Simulation summary

Task: estimate the DFT (PBEsol) result for CoAl₃ in Pm3̄m, no. 221 (+1.2% uniaxial strain along [111]) (remark: without LO-TO splitting).
Answer: highest zone-center phonon 415 cm-1

Task: estimate the GLLB-SC result for 3C-SiC in F-43m (-0.5% biaxial strain in the (001) plane).
Answer: theoretical smallest direct gap 5.589 eV
As measured, unstrained SiC (3C, F-43m) has a smallest direct gap of 5.8 eV (X5v-X1c critical point transition, assigned with band calculation, reflectivity).

Q: What does PBE+D3(BJ) give for W₃MoSe₈ in P6̄m2, no. 187 (-2% biaxial strain in the (0001) plane)?
A: The electron effective mass is 0.43 m_e.

Q: What does DFT (PBE) give for Na5LiS6 in Amm2 (at 1 GPa)?
A: The volume is 21.2 Å³/atom.

Q: What does DFT (PBE) give for B2 RhAl?
A: The elastic constant C44 is 109.7 GPa, the Poisson's ratio (Hill average) is 0.294, the longitudinal speed of sound in a polycrystal is 6.324 km/s, the transverse speed of sound in a polycrystal is 3.415 km/s and the elastic Debye temperature is 475.7 K.

Task: estimate the PBE+U result for YFe2O4 in C2.
Answer: magnetic moment 0.00 μB/atom

Task: estimate the DFT (PBE) result for RbBiRu₂O₆ in P4/mmm, no. 123.
Answer: volume 12.5 Å³/atom

Task: estimate the DFT (PBE) result for C54 TiGe2 in Fddd.
Answer: formation energy -0.42 eV/atom

Task: estimate the DFT (PBEsol) result for GaInAl₂N₄ in P4/mmm, no. 123 (at 2 GPa).
Answer: volume 9.8 Å³/atom

Q: What does PET-OMAD-S (machine-learned potential) give for TlCN₂ in P6₃/mmc, no. 194 (remark: without LO-TO splitting)?
A: The highest zone-center phonon is 1928 cm-1.

Q: What does revPBE give for Sn2HfTiO6 in Amm2 (-1.2% uniaxial strain along [001])?
A: The electron effective mass is 1.00 m_e.

Task: estimate the HSE06@PBE result for Ba₂Ta₂O₇ in Fd3̄m, no. 227.
Answer: theoretical smallest direct gap 2.675 eV

Q: What does optB88-vdW give for InGaSSe in P-6m2 (+1.5% biaxial strain in the (0001) plane)?
A: The theoretical smallest direct gap is 0.269 eV.

Task: estimate the PET-OMat-S (machine-learned potential) result for In₂FeF₄ in I4/mmm, no. 139 (remark: doubtful: it relaxed to a cell whose proportions differ from the given one's by over 8%).
Answer: lowest optical phonon at the zone centre (negative if imaginary) -46.96 cm⁻¹

Q: What does PW91 give for HfZrTi2N4 in F222?
A: The theoretical band gap is 0.00 eV.

Task: estimate the MACE-MPA-0 (machine-learned potential) result for MnCoB2 in P21/m.
Answer: shear modulus (Hill average) 172.1 GPa and Young's modulus (Hill average) 416.9 GPa